Task: estimate the DFT-r2SCAN result for an In atom (bonded to 6 O; to 5 O without the defect; 2.14 Å from the defect) at an O vacancy (charge +2; the missing O was bonded to 3 In and 1 Ga; nearest metals In at 2.1 Å, Ga at 2.3 Å, In at 2.5 Å, In at 3.0 Å and Ga at 3.3 Å) in InGaZnO₄ in the amorphous phase (remark: not checked against measurements; a learned potential made the glass; includes a lasting rearrangement of the glass; without the cell's charged background, about 0.2 eV higher per unit of positive charge; with the core hole its sign may differ).
Answer: initial-state In 1s binding-energy shift (relative to its element's mean in the defect-free film) 0.58 eV and initial-state In 1s binding-energy shift (relative to the same atom without the defect) 0.48 eV